{"formula": "low-density amorphous InGaZnO4 (4.75 g/cm³)", "case": "O atom (neighbours Ga at 1.84 Å (which has 3 O), Ga at 1.85 Å (4 O), Ga at 1.95 Å (4 O); 2.67 Å from the defect) at an O vacancy (charge +1; the missing O was bonded to 2 In and 1 Ga; nearest metals In at 1.6 Å, Ga at 1.9 Å, Zn at 2.5 Å, In at 2.8 Å and Ga at 3.0 Å)", "xc": "LAK on r2SCAN geometries", "remark": "a learned potential made the glass; this form is never the stable one in HSE06", "s-orbital spin population in the atom's PAW sphere [electrons]": 0.004, "α minus β p-electron population in the atom's PAW sphere [electrons]": 0.054}